{"compound": "C2/m BiSe2(10-1) with a P63/mmc MnTe(10-10) overlayer", "method": "r2SCAN+rVV10", "shortest distance across the interface [Å]": 2.62}
{"compound": "InGeSe", "space_group": "#166", "method": "HSE06", "smallest HSE06 direct gap between the first and second conduction bands near the band edge (up to 5 eV) [eV]": 0.87}
{"compound": "I4/mmm Na2HgO2(001)/C2/c Y2MoO6(110) interface", "method": "r2SCAN+rVV10 with HSE06 band edges", "valence band discontinuity ΔEv (positive if higher in Na2HgO2) [eV]": 2.09, "conduction band discontinuity ΔEc (positive if higher in Na2HgO2) [eV]": 1.55}
{"compound": "Cu(111)/single-layer BiOCl contact", "method": "r2SCAN+rVV10 with HSE06 band edges", "remark": "this method failed a lab check: a barrier's change between two contacts, against spectra", "hole Schottky barrier [eV]": 3.80}
{"compound": "P6422 TaSi2(10-10) with a Pnma CoB(210) overlayer", "method": "r2SCAN+rVV10", "work of separation [J/m2]": 3.61, "shortest distance across the interface [Å]": 2.02, "work function of CoB minus that of TaSi2 [eV]": 1.54}
{"compound": "Fm-3m YB12(111) on P63/mmc Ru(0001)", "method": "r2SCAN+rVV10", "work of separation [J/m2]": 6.09, "shortest distance across the interface [Å]": 2.21, "work function of YB12 minus that of Ru [eV]": 0.710}
{"compound": "Fm-3m NiSi2(111) on P-3m1 Er2O2Se(0001), fit 2", "method": "r2SCAN+rVV10", "remark": "this method failed a lab check: work of separation", "work of separation [J/m2]": 1.01}
{"compound": "Pnma SrCaSn(101) with a Fm-3m Ca(111) overlayer", "method": "r2SCAN+rVV10", "shortest distance across the interface [Å]": 3.16, "interface dipole barrier [eV]": 0.604}
{"compound": "a-Al0.6Y0.4O1.5/GaN stack", "method": "r²SCAN", "remark": "a learned potential made the glass", "gate dielectric density [g/cm³]": 3.87, "ε∞ of the gate dielectric": 3.14}
{"compound": "BN on Mo0.25W0.75S2", "method": "r2SCAN+rVV10", "E_bind [meV/Å²]": 17.7, "vertical distance between the layers [Å]": 3.40, "interfacial dipole step ΔV [eV]": -0.147}
{"compound": "Fm-3m PbSe(110) with a P6/mmm NbB2(10-11) overlayer", "method": "r2SCAN+rVV10", "remark": "this method failed a lab check: work of separation", "work of separation [J/m2]": 1.13}
{"compound": "Fm-3m Xe(100) covered by I41/amd Sn(100)", "method": "r2SCAN+rVV10 with HSE06 band edges", "remark": "this method failed a lab check: a barrier's change between two metals on one substrate", "electron Schottky barrier [eV]": 2.94, "hole Schottky barrier [eV]": 4.03}
{"compound": "P63/mmc Ru(0001) with an I4/mmm In(110) overlayer, coincidence cell 2", "method": "r2SCAN+rVV10", "work of separation [J/m2]": 2.91, "shortest distance across the interface [Å]": 2.70, "work function of In minus that of Ru [eV]": -1.12}
{"compound": "bilayer of ZrSe2", "method": "r2SCAN+rVV10", "interfacial normal stiffness [GPa/nm]": 60.1, "shear stiffness [GPa/nm]": 17.4, "interlayer distance between facing atomic planes [Å]": 3.06}
{"compound": "Fm-3m Pt(100) on I4/mmm Ba4Sb2O(001)", "method": "r2SCAN+rVV10 with HSE06 band edges", "remark": "this method failed a lab check: a barrier's change between two metals on one substrate", "electron Schottky barrier [eV]": 0.204, "hole Schottky barrier [eV]": 0.752}
{"compound": "P42/mnm ZnSb2O6(100) with an I4/mcm Ta2B(101) overlayer", "method": "r2SCAN+rVV10", "remark": "this method failed a lab check: work of separation", "work of separation [J/m2]": 4.13}
{"compound": "Zr2GeTe", "space_group": "R3m", "method": "r²SCAN", "weight gain in the first step of magnesium uptake [%]": 1.6}
{"compound": "P-3m1 AgScSe2(0001) with a Fm-3m Fe3Si(111) overlayer", "method": "r2SCAN+rVV10", "remark": "this method failed a lab check: work of separation", "work of separation [J/m2]": 2.32}
{"compound": "amorphous SiO2/HfO2 gate stack with 75% Tb–25% Po oxide dipole layer", "method": "r²SCAN", "remark": "a learned potential made the glass", "thickness increase [Å]": 2.73, "ΔE per cation vs. crystalline oxide [eV]": -0.095}
{"compound": "I4/mmm Ca4Bi2O(001) on P42/mnm SnO2(100)", "method": "r2SCAN+rVV10 with HSE06 band edges", "valence band discontinuity ΔEv (positive if higher in Ca4Bi2O) [eV]": 3.39, "conduction band discontinuity ΔEc (positive if higher in Ca4Bi2O) [eV]": 1.46}
{"compound": "a-SiO2/Re3Zr interface", "method": "r2SCAN with HSE06 band edges", "remark": "a learned potential made the glass; doubtful", "hole Schottky barrier [eV]": 5.42}
{"compound": "Fm-3m Fe3Si(110) with an I4/m Nb5Se4(100) overlayer", "method": "r2SCAN+rVV10", "work of separation [J/m2]": 1.60, "shortest distance across the interface [Å]": 2.35, "work function of Nb5Se4 minus that of Fe3Si [eV]": -0.715}
{"compound": "P42/mnm MgF2(100) covered by Im-3m Fe(110)", "method": "r2SCAN+rVV10 with HSE06 band edges", "remark": "this method failed a lab check: a barrier's change between two metals on one substrate", "electron Schottky barrier [eV]": 2.87, "hole Schottky barrier [eV]": 6.76}
{"compound": "Pnma ZrGe(001) with a P63/mmc ScTe(10-10) overlayer", "method": "r2SCAN+rVV10", "work of separation [J/m2]": 0.895, "shortest distance across the interface [Å]": 2.74, "work function of ScTe minus that of ZrGe [eV]": -0.176}